With ωB97M-V//PBE0-D3(BJ), we obtain for the gas-phase reaction AlMe2Cl(OMe2) → AlMe2Cl + Me2O (remark: this method missed its lab check) a bond dissociation enthalpy at 298 K of 101.2 kJ/mol, a Gibbs energy of reaction at 298 K and 1 bar of 50 kJ/mol, a Gibbs energy of reaction at 500 K and 1 bar of 16 kJ/mol and a Gibbs energy of reaction at 700 K and 1 bar of -16 kJ/mol.